- tetragonal Be2TeSe (No. 115): diffusion Monte Carlo on cohesion (with LDA's fixed nodes) DMC cohesive energy 3.64 eV atom⁻¹
- rhombohedral MgScAlO4 (No. 160): diffusion Monte Carlo on cohesion (with LDA's fixed nodes) DMC cohesive energy 6.29 eV atom⁻¹
- rock-salt CaSe (Fm-3m): diffusion Monte Carlo on cohesion (with LDA's fixed nodes) DMC cohesive energy 4.57 eV atom⁻¹ [lab value: cohesive energy = 776 kJ/mol (heats of formation)]
- monoclinic Y2OSe2 (No. 12): diffusion Monte Carlo on cohesion (with LDA's fixed nodes) DMC cohesive energy 6.14 eV atom⁻¹